| Compound | Space group | Case | Theory | Remark | WF [eV] | lab value |
|---|---|---|---|---|---|---|
| La3PtTe2 | - | (100) film, about 9 Å thick (on the ordered crystal's own axes), with S for the outermost Te | HSE06 | - | 2.73 | - |
| Ca2GaAl2(010) surface | No. 12 | d_slab = 8.9 Å | BEEF-vdW | - | 3.67 | - |
| FePt2(10-10) surface | No. 189 | d_slab = 12.7 Å | PBEsol | - | 5.21 | - |
| BaRu2Ge2(100) surface | No. 70 | d_slab = 6.3 Å | HSE06 | - | 3.80 | - |
| Sc5Ru4Au(110) surface | No. 123 | d_slab = 9.1 Å | r²SCAN | - | 4.02 | - |
| HfSbTe(100) surface | No. 71 | d_slab = 7.7 Å | r²SCAN | - | 4.32 | - |
| MnFe3CoNi | P4mm | (110) surface, 3.5 Å film | PBEsol | - | 4.64 | - |
| SrPtIn | - | slab cut parallel to the (001) plane, thickness ≈ 14 Å, indices referred to the ordered cell, Ni substituted for the outermost Pt | PBEsol | - | 3.42 | - |
| CrB-type ZrSi(100) surface | - | d_slab = 5.6 Å | HSE06 | - | 3.89 | - |
| SrAu3(11-20) surface | No. 166 | d_slab = 7.0 Å | AM05 | doubtful | 3.71 | - |
| Se(111) surface | No. 221 | d_slab = 6.4 Å | PBEsol | doubtful | 4.99 | Se (grey, P3121): work function 5.9 eV |
| MnS5F | No. 1 | nanosheet, layer count 2 | rVV10 | doubtful | 5.60 | - |
| Y5Ir2(001) surface | No. 15 | d_slab = 7.1 Å | PBEsol | - | 3.22 | - |
| SrAgIn2Sn(100) surface | No. 107 | d_slab = 6.9 Å | PBEsol | - | 3.81 | - |
| YPdGa2(010) surface | No. 63 | d_slab = 10.0 Å | r²SCAN+D3(BJ) | - | 3.31 | - |
| Sc4GaC2Bi(11-20) surface | No. 187 | d_slab = 6.7 Å | r²SCAN | - | 3.00 | - |
| Ta3W3Mo(11-20) surface | No. 160 | d_slab = 11.3 Å | PBEsol | - | 4.78 | - |
| Hf3TaNb2C6 | C2/m | (010) surface, 14.4 Å film | BEEF-vdW | - | 3.86 | - |
| LiMgPdSn(110) surface | No. 216 | d_slab = 4.5 Å | r²SCAN | - | 3.81 | - |
| ScPdGa | - | slab cut parallel to the (001) plane, ≈8 Å thick, Ga → In substitution at the outermost Ga sites | r²SCAN | - | 4.44 | - |
| In3BiSe | P21/m | (100) surface, 19.5 Å film | HSE06 | - | 4.49 | - |
| Hf3Zr2S2Se8 | - | P incorporated on the Se sublattice (site 4 of 8) in a sheet, 12.5% P substitution | PBEsol | doubtful | 5.85 | - |
| YB6(110) surface | No. 221 | d_slab = 14.4 Å | PBEsol | - | 5.27 | YB6 (Pm-3m): work function 2.22 eV (extrapolated to 0 K; increases linearly with temperature, thermionic emission) |
| ZrPt7Ge2(100) surface | No. 139 | d_slab = 6.0 Å | r²SCAN | - | 4.95 | - |
| Nb3Ni5Sb5(100) surface | No. 5 | d_slab = 13.8 Å | PBEsol | doubtful: the k-mesh, or the interpolation on it, may be too coarse | 4.47 | - |
| YScAs | P4/nmm | (100) surface, 10.2 Å film | PBEsol | - | 3.41 | - |
| SrCa2Cu9(100) surface | No. 12 | d_slab = 8.4 Å | r²SCAN | - | 3.25 | - |
| TiTaNiAu(110) surface | No. 99 | d_slab = 9.0 Å | LDA | - | 4.76 | - |
| Y3CBi(100) surface | No. 127 | d_slab = 3.4 Å | LDA | - | 2.96 | - |
| Ti3Au4(100) surface | No. 139 | d_slab = 8.4 Å | r²SCAN | - | 4.03 | - |
| CaLa2O2(101) surface | No. 139 | d_slab = 12.0 Å | LDA | - | 2.20 | - |
| NbTe2 | No. 187 | nanosheet, layer count 2 | r²SCAN+D3(BJ) | - | 5.23 | - |